[SevenNet-0 (machine-learned potential)] Cs4IrS2O2 (space group P-1): shear modulus (Hill average) = 7.75 GPa, Young's modulus (Hill average) = 20.43 GPa, highest zone-centre vibration of the computed cell = 742.5 cm⁻¹, Poisson's ratio (Hill average) = 0.318, longitudinal speed of sound in a polycrystal = 2.460 km/s, transverse speed of sound in a polycrystal = 1.271 km/s
[DFT (PBEsol)] CaPt3Al2 (space group P6/mmm): shear modulus (Hill average) = 78.11 GPa, Young's modulus (Hill average) = 199.3 GPa, elastic constant C11 = 249.5 GPa, elastic constant C12 = 71.87 GPa, elastic constant C13 = 105.4 GPa, elastic constant C33 = 276.4 GPa
[DFT (PBEsol)] MnZnF4 (space group P21/c) (remark: not the ground state): shear modulus (Hill average) = 31.20 GPa, Young's modulus (Hill average) = 85.04 GPa, largest spin moment on one atom = 4.144 μB, Poisson's ratio (Hill average) = 0.363, longitudinal speed of sound in a polycrystal = 5.717 km/s, transverse speed of sound in a polycrystal = 2.654 km/s
[EAM (force field)] PtAu (space group P4/mmm): shear modulus (Hill average) = 40.91 GPa, Young's modulus (Hill average) = 114.8 GPa, Poisson's ratio (Hill average) = 0.403, longitudinal speed of sound in a polycrystal = 3.634 km/s, transverse speed of sound in a polycrystal = 1.464 km/s, elastic Debye temperature = 191.8 K
[SevenNet-l3i5 (machine-learned potential)] Mn5Ga6 (space group Immm): shear modulus (Hill average) = 37.78 GPa, Young's modulus (Hill average) = 99.51 GPa, Poisson's ratio (Hill average) = 0.317, longitudinal speed of sound in a polycrystal = 4.299 km/s, transverse speed of sound in a polycrystal = 2.225 km/s, elastic Debye temperature = 309.9 K
[DFT (PBEsol)] MgCd2SSe2 (space group Immm): shear modulus (Hill average) = 37.31 GPa, Young's modulus (Hill average) = 95.76 GPa, Poisson's ratio (Hill average) = 0.283, longitudinal speed of sound in a polycrystal = 4.604 km/s, transverse speed of sound in a polycrystal = 2.532 km/s, elastic Debye temperature = 305.1 K
[MACE-MPA-0 (machine-learned potential)] Nb5Rh (space group P2/m): shear modulus (Hill average) = 53.76 GPa, Young's modulus (Hill average) = 148.7 GPa, Poisson's ratio (Hill average) = 0.384, longitudinal speed of sound in a polycrystal = 5.617 km/s, transverse speed of sound in a polycrystal = 2.442 km/s, elastic Debye temperature = 316.8 K
[MACE-MPA-0 (machine-learned potential)] Hf4CrN3 (space group P6_3/mmc): shear modulus (Hill average) = 101.6 GPa, Young's modulus (Hill average) = 260.0 GPa, elastic constant C11 = 372.2 GPa, elastic constant C12 = 156.6 GPa, elastic constant C13 = 118.8 GPa, elastic constant C33 = 266.4 GPa
[MACE-MPA-0 (machine-learned potential)] BaPdGe2 (space group R-3m): shear modulus (Hill average) = 20.13 GPa, Young's modulus (Hill average) = 54.44 GPa, elastic constant C11 = 112.7 GPa, elastic constant C12 = 59.42 GPa, elastic constant C13 = 35.04 GPa, elastic constant C33 = 82.45 GPa
[r2SCAN+rVV10] PtTeSeS3 (space group P-1): shear modulus (Hill average) = 18.58 GPa, Young's modulus (Hill average) = 47.63 GPa, energy of mixing from PtTeSe4 and PtTeS4 in the C2/m structure = -1.268 meV/atom, Poisson's ratio (Hill average) = 0.282
[MACE-MPA-0 (machine-learned potential)] VCu3Ru5 (space group Imm2): shear modulus (Hill average) = 77.06 GPa, Young's modulus (Hill average) = 206.2 GPa, highest zone-centre vibration of the computed cell = 208.7 cm⁻¹, Poisson's ratio (Hill average) = 0.338, longitudinal speed of sound in a polycrystal = 5.463 km/s, transverse speed of sound in a polycrystal = 2.705 km/s
[SevenNet-0 (machine-learned potential)] Sr3PdCu (space group P21/m): shear modulus (Hill average) = 9.91 GPa, Young's modulus (Hill average) = 25.82 GPa, Poisson's ratio (Hill average) = 0.303, longitudinal speed of sound in a polycrystal = 2.888 km/s, transverse speed of sound in a polycrystal = 1.535 km/s, elastic Debye temperature = 157.3 K
[MEAM (force field)] Ag5Cu4 (space group Fmmm): shear modulus (Hill average) = 44.09 GPa, Young's modulus (Hill average) = 118.1 GPa, elastic constant C11 = 206.5 GPa, elastic constant C12 = 72.79 GPa, elastic constant C13 = 103.8 GPa, elastic constant C33 = 137.3 GPa
[MACE-MPA-0 (machine-learned potential)] NbNi2Al (space group P4/mmm): shear modulus (Hill average) = 82.24 GPa, Young's modulus (Hill average) = 216.6 GPa, elastic constant C11 = 262.6 GPa, elastic constant C12 = 146.4 GPa, elastic constant C13 = 165.9 GPa, elastic constant C33 = 302.4 GPa
[DFT (PBEsol)] LaAgF4 (space group P4/mmm): shear modulus (Hill average) = 21.28 GPa, Young's modulus (Hill average) = 58.22 GPa, elastic constant C11 = 138.9 GPa, elastic constant C12 = 64.20 GPa, elastic constant C13 = 46.23 GPa
[PET-OMat-S (machine-learned potential)] Yb2AgAuIn4 (space group Amm2): shear modulus (Hill average) = 21.95 GPa, Young's modulus (Hill average) = 59.70 GPa, highest zone-centre vibration of the computed cell = 155.3 cm⁻¹, energy of mixing from YbAuIn2 and YbAgIn2 in the Cmcm structure = 2.712 meV/atom, Poisson's ratio (Hill average) = 0.360, longitudinal speed of sound in a polycrystal = 3.167 km/s
[PET-OMAD-S (machine-learned potential)] CaIrB (space group C2/m) (remark: doubtful): shear modulus (Hill average) = 25.94 GPa, Young's modulus (Hill average) = 72.12 GPa, Poisson's ratio (Hill average) = 0.390, longitudinal speed of sound in a polycrystal = 4.328 km/s, transverse speed of sound in a polycrystal = 1.839 km/s, elastic Debye temperature = 238.2 K
[DFT (r2SCAN)] tetragonal barium tungstate: shear modulus (Hill average) = 26.19 GPa, Young's modulus (Hill average) = 69.06 GPa, elastic constant C11 = 98.82 GPa, elastic constant C12 = 58.10 GPa, elastic constant C13 = 44.08 GPa, elastic constant C33 = 85.00 GPa
[PET-OMAD-S (machine-learned potential)] LaLuW2O8 (space group C2): shear modulus (Hill average) = 38.47 GPa, Young's modulus (Hill average) = 102.0 GPa, highest zone-centre vibration of the computed cell = 769.9 cm⁻¹, energy of mixing from LuWO4 and LaWO4 in the C2/c structure = 12.55 meV/atom, Poisson's ratio (Hill average) = 0.326, longitudinal speed of sound in a polycrystal = 4.151 km/s
[PET-OMAD-S (machine-learned potential)] Sc4PtCu2Ga (space group R-3m): shear modulus (Hill average) = 45.27 GPa, Young's modulus (Hill average) = 118.2 GPa, elastic constant C11 = 172.1 GPa, elastic constant C12 = 73.37 GPa, elastic constant C13 = 57.37 GPa, elastic constant C33 = 189.1 GPa
[EAM (force field)] W5MoAl2 (space group P-4m2): shear modulus (Hill average) = 119.3 GPa, Young's modulus (Hill average) = 314.0 GPa, elastic constant C11 = 505.3 GPa, elastic constant C12 = 180.0 GPa, elastic constant C13 = 177.7 GPa, elastic constant C33 = 487.5 GPa
[SevenNet-l3i5 (machine-learned potential)] BaLaSr2Zn (space group Cmcm): shear modulus (Hill average) = 9.78 GPa, Young's modulus (Hill average) = 24.93 GPa, highest zone-centre vibration of the computed cell = 115.9 cm⁻¹, energy of mixing from Ba2Sr2Zn and La2Sr2Zn in the I4/mmm structure = 32.37 meV/atom, Poisson's ratio (Hill average) = 0.274, longitudinal speed of sound in a polycrystal = 2.814 km/s
[r2SCAN+rVV10] AlSiTe (space group C2/m): shear modulus (Hill average) = 22.31 GPa, Young's modulus (Hill average) = 54.80 GPa, Poisson's ratio (Hill average) = 0.228
[PET-OMAD-S+D3(BJ) (machine-learned potential)] Sb2SeTe2 (space group C2/m): shear modulus (Hill average) = 20.83 GPa, Young's modulus (Hill average) = 54.32 GPa, Poisson's ratio (Hill average) = 0.304